Computed values

crystal, symmetry, case, theory, remark, result
VSi, P213, -, LDA (VWN), -, density of states within about 0.2 eV of the Fermi level 0.510 states/eV per atom
InLi2Ce, P4/mmm, -, HSE, -, density of states within about 0.2 eV of the Fermi level 0.431 states/eV per atom; mean Fermi velocity 6.138 10⁵ m/s
GaCu2Fe, P4/mmm, fixed FeNi2Ga cell, MS-PBEl, -, density of states within about 0.2 eV of the Fermi level 0.433 states/eV per atom; mean Fermi velocity 4.444 10⁵ m/s; spin polarisation near the Fermi level -27.00 %; largest spin moment on one atom 1.894 μB
Zr3GeN, Cmcm, -, LDA (VWN), -, density of states within about 0.2 eV of the Fermi level 0.467 states/eV per atom
ZnSiS, P3m1, -, r²SCAN+rVV10, -, density of states within about 0.2 eV of the Fermi level 0.285 states/eV per atom; mean Fermi velocity 9.028 10⁵ m/s
Zn2MoTi2Zr, Cmmm, "ε_[001] = +1.5%, uniaxial", HSE, -, "density of states within about 0.2 eV of the Fermi level 0.713 states/eV per atom; energy relative to the unstrained cell 1.310 meV/atom; uniaxial stress, positive in tension 1.410 GPa"
SnAu, P21/m, -, r²SCAN, -, density of states within about 0.2 eV of the Fermi level 0.394 states/eV per atom; mean Fermi velocity 10.53 10⁵ m/s
AsAl3N3Sb, Cm, -, HSE, -, density of states within about 0.2 eV of the Fermi level 0.049 states/eV per atom
VTiN2, R-3m, "ε_[11-20] = -2.4%, uniaxial", WC, -, density of states within about 0.2 eV of the Fermi level 0.535 states/eV per atom; mean Fermi velocity 4.840 10⁵ m/s
L12 AgPt3, -, "under uniaxial strain of +1% in the [110] direction, other dimensions fixed", LDA, doubtful, density of states within about 0.2 eV of the Fermi level 0.962 states/eV per atom
MoTa3N2, P3m1, "+3% equibiaxial strain in (0001), other strain components zero", HSE, -, "density of states within about 0.2 eV of the Fermi level 0.430 states/eV per atom; energy relative to the unstrained cell 39.96 meV/atom; mean in-plane stress, positive in tension 15.89 GPa"
WMoIr2Co4, Amm2, -, HSE, -, density of states within about 0.2 eV of the Fermi level 0.347 states/eV per atom; spin polarisation near the Fermi level 37.05 %; largest spin moment on one atom 1.976 μB
Sn2Cu2Rb3Cs, Pm, -, HSE, -, density of states within about 0.2 eV of the Fermi level 0.490 states/eV per atom
In3PbBi, P21/m, -, GGA-PBEsol, doubtful, density of states within about 0.2 eV of the Fermi level 0.433 states/eV per atom
IrBa2O4, I4/mmm, (100) plane strained biaxially by +1.6%, OFR2, -, density of states within about 0.2 eV of the Fermi level 0.537 states/eV per atom
Nb2Co7, C2/m, +0.8% biaxial strain in the (100) plane, r²SCAN, -, density of states within about 0.2 eV of the Fermi level 1.164 states/eV per atom; spin polarisation near the Fermi level -50.07 %; largest spin moment on one atom 1.595 μB
NbPd3Au5, Imm2, -, BLYP, "doubtful: the average over energy may be far from the value at the Fermi level itself, and can even change the other way", density of states within about 0.2 eV of the Fermi level 0.800 states/eV per atom
NbHfS3Te, P3m1, "ε_[1-100] = +1.5%, uniaxial", HSE, -, density of states within about 0.2 eV of the Fermi level 0.321 states/eV per atom
ZrSn2S4Te2, P-3m1, "ε_[11-20] = -2.25%, uniaxial", BEEF-vdW, -, density of states within about 0.2 eV of the Fermi level 0.314 states/eV per atom
GaZnTiZr, I-4m2, (001) plane strained biaxially by -3.6%, LDA, -, "density of states within about 0.2 eV of the Fermi level 0.727 states/eV per atom; mean Fermi velocity 4.069 10⁵ m/s; energy relative to the unstrained cell 20.39 meV/atom; mean in-plane stress, positive in tension -6.097 GPa"
Ni3Ca2As, R-3m, under +3.6% shear between [0001] and [11-20], GGA-PBEsol, -, density of states within about 0.2 eV of the Fermi level 0.550 states/eV per atom; energy relative to the unstrained cell 2.242 meV/atom; shear stress 1.272 GPa
Ni2Co2GeSi, P4mm, -, PBEsol+SOC, -, "density of states within about 0.2 eV of the Fermi level 1.173 states/eV per atom; largest spin moment on one atom 0.358 μB; largest orbital moment on one atom, in size 0.043 μB"
Pd2PtCa, P4/mmm, -, HSE, -, density of states within about 0.2 eV of the Fermi level 0.445 states/eV per atom; mean Fermi velocity 5.380 10⁵ m/s; shear modulus (Hill average) 44.88 GPa; Young's modulus (Hill average) 119.5 GPa; elastic constant C11 155.8 GPa; elastic constant C12 99.06 GPa
1T-vanadium(IV) selenide, P-3m1, at a pressure of 1 GPa, r²SCAN+D3(BJ), -, density of states within about 0.2 eV of the Fermi level 0.519 states/eV per atom; mean Fermi velocity 1.796 10⁵ m/s; spin polarisation near the Fermi level 82.36 %; largest spin moment on one atom 1.308 μB
WZrSiGe3, C2, -, r²SCAN, -, density of states within about 0.2 eV of the Fermi level 0.229 states/eV per atom
Cr3Ge, Fm-3m, -, r²SCAN, -, density of states within about 0.2 eV of the Fermi level 0.649 states/eV per atom; mean Fermi velocity 2.381 10⁵ m/s; spin polarisation near the Fermi level -90.65 %; largest spin moment on one atom 3.009 μB
PtIr6, C2/m, -, r²SCAN+rVV10, -, density of states within about 0.2 eV of the Fermi level 0.900 states/eV per atom
SnGaPt2Mg4, P-6m2, "under uniaxial strain of +1% in the [1-100] direction, other dimensions fixed", HSE, -, density of states within about 0.2 eV of the Fermi level 0.147 states/eV per atom
CuPtRhTi, Pmmm, at a pressure of 6 GPa, SG4, -, density of states within about 0.2 eV of the Fermi level 0.204 states/eV per atom; mean Fermi velocity 4.189 10⁵ m/s
GaAl, R-3m, (0001) plane strained biaxially by -1.5%, HSE, -, density of states within about 0.2 eV of the Fermi level 0.335 states/eV per atom; mean Fermi velocity 16.03 10⁵ m/s
CoYGe, P63/mmc, -, LDA, -, density of states within about 0.2 eV of the Fermi level 0.874 states/eV per atom
VNbTaN3, P3m1, "+1.5% equibiaxial strain in (0001), other strain components zero", HSE, -, density of states within about 0.2 eV of the Fermi level 0.031 states/eV per atom